Computed values

ordered Hf$_{0.5}$Zr$_{0.5}$O$_2$ [Pc], H$_{\mathrm{i}}$–Y$_{\mathrm{Hf}}$, polar orthorhombic phase, Hf and Zr in alternate (001) planes, charge 0, atom: Y with 7 O at 2.15 to 2.34 Å, part of the defect
functional: PBEsol ΔSCF on r2SCAN geometries
remark: such values missed their lab check, which had only other elements
Y 3d core-level shift with respect to Y_Hf in the -1 charge state: 0.24 eV

monoclinic hafnia, Y$_{\mathrm{Hf}}$–W$_{\mathrm{Hf}}$, charge +1, atom: Y with 7 O at 2.15 to 2.37 Å, part of the defect
functional: HSE06 ΔSCF on r2SCAN geometries
remark: such values missed their lab check, which had only other elements
Y 3d core-level shift with respect to Y_Hf in the -1 charge state: 0.64 eV

alpha-SnO [P4/nmm], Y on Sn's site next to Y on Sn's site, charge 0, atom: Y with 5 O at 2.17 to 2.28 Å, part of the defect
functional: r2SCAN ΔSCF
remark: such values missed their lab check, which had only other elements; less sure, as charge may have moved towards the hole
Y 3d core-level shift with respect to Y_Sn in the +1 charge state: -0.59 eV
core-hole screening contribution to the Y 3d binding-energy shift with respect to substitutional Y_Sn with charge +1: 0.25 eV

zirconium silicate (ZrSiO$_4$) [I4$_1$/amd], Y$_{\mathrm{Zr}}$–F$_{\mathrm{O}}$, charge 0, atom: Y with 7 O at 2.16 to 2.40 Å and 1 F at 2.33 Å, part of the defect
functional: PBEsol ΔSCF on r2SCAN geometries
remark: such values missed their lab check, which had only other elements
Y 3d core-level shift with respect to Y_Zr in the -1 charge state: 0.56 eV

cubic Y2O3 [Ia-3], Ge on Y's site next to N on O's site, charge 0, on the Y site with 6 O at 2.25 to 2.33 Å, atom: Y with 5 O at 2.17 to 2.41 Å and 1 N at 2.44 Å, 2.4 Å from the defect
functional: r2SCAN ΔSCF
remark: such values missed their lab check, which had only other elements
Y 3d core-level shift relative to the same site in the perfect crystal: -0.33 eV
Y 3d XPS chemical shift vs. the mean of all yttrium sites in the defect-free crystal: -0.35 eV
initial-state term of ΔE$_B$(Y 3d) (defective minus perfect crystal, same site): -0.22 eV
final-state relaxation contribution to the Y 3d BE shift from the perfect-lattice value at the same site: -0.11 eV